* amorphous SiO2 with 4.1 OH per nm², bis(2,4-dimethylpentadienyl)ruthenium adsorbed on a full inhibitor layer of bis(dimethylamino)dimethylsilane (bound by SiMe2(NMe2)2 + H* → SiC4H12N* + C2H7N; 2.1 per nm²), 1.45 nm² cell, gas at 10 Pa: transition-state theory on rev-vdW-DF2//r2SCAN+rVV10 (remark: not checked against measurements; one patch of a glass that a learned potential made; the slab has a lower form; with estimated vibrations) log10 θ_mol,eq (fractional, non-reactive) at 250 °C -8.0